gaseous Ti(vinyl)Cl3⁻, doublet, anion of: trichloro(vinyl)titanium by ωB97X-D3(BJ) -> maximum Cl-Ti-Cl angle 116 °
gaseous TiCl4(AsH3)⁺, doublet, cation of: (arsine)tetrachlorotitanium by ωB97X-D3(BJ) -> maximum Cl-Ti-Cl angle 111 °